Computed values

r2SCAN gives V on Si's site at the 90° Shockley partial in Si in Fd-3m (Burgers vector 1/6⟨112⟩, line along ⟨110⟩, glide plane (111), core structure: glide set, with the single-period reconstruction, one defect per 15.4 Å of line) (remark: not checked against measurements) a 0/-1 charge-state transition energy at the dislocation core, referenced to the bulk valence band edge of 0.44 eV and a Fermi level above the bulk VBM at which the defect in the bulk changes between charge states 0 and -1 of 0.10 eV.